[r²SCAN] Fe2CoRh (Fm-3m): volume per atom = 13 Å3/atom
[r²SCAN] Al4SnSb2Se (I-42m): shear modulus G = 30 GPa, Young's modulus (Y) = 77 GPa
[r²SCAN+U] Ca2Cu3O4Cl2 (I4/mmm): E_f = -1.8 eV/atom
[Boltzmann equation in r²SCAN+rVV10] In2WN4 (Fd-3m), temperature: 300, grain: 20: average lattice thermal conductivity at 300 K from the Boltzmann transport equation with r2SCAN = 22.08 W/(m·K), minimum principal component of κ_ph(300 K) from the BTE at the r²SCAN level = 22.08 W/(m·K), ratio of maximum to minimum directional lattice thermal conductivity at 300 K from the Boltzmann transport equation with the r2SCAN functional = 1.00, mean phonon Γ/ω at 300 K (r2SCAN BTE) = 1.36 %, off-diagonal share of the lattice thermal conductivity at 300 K from r2SCAN Boltzmann transport = 1.95 %, mean phonon thermal conductivity κ_ph at 300 K and 20 nm grain size calculated using r2SCAN with van der Waals corrections = 4.8 W/(m·K)
[r²SCAN+rVV10] MgGe2Sb2Se2 (R-3m): K_0 = 32 GPa
[r²SCAN+rVV10] SbSe2 (C2/m): volume per atom = 27 Å3/atom
[r²SCAN+U] V3Si2O8 (Pc): r2SCAN+U BTE phonon MFP at 50% thermal conductivity accumulation at 300 K = 87.2 nm, four-phonon scattering fraction for heat-carrying modes at 300 K from the Boltzmann transport equation with r2SCAN+U = 1.5 %
[r²SCAN] Ge3SiO8 (Pmmm): net spin moment = 0.0 μB/atom
[r²SCAN] BeMoTe (Cmcm): shear modulus G = 33 GPa, Young's modulus (Y) = 80 GPa
[time-dependent r²SCAN] Sr3MgIrO6 (R-3c): main peak position of the TDDFT energy-loss function = 32.5 eV
[r²SCAN+rVV10] AuSn2 (P-3m1), (02-21) facet: specific surface energy = 0.8 J m-2
[r²SCAN+rVV10] Sc4Se3S2 (C2/m): mass density = 4.25 g/cm^3, energy relative to the most stable decomposition products = 28 meV per atom, cohesive energy per atom = 5.50 eV/atom, DOS at E_F = 0.44 per eV per atom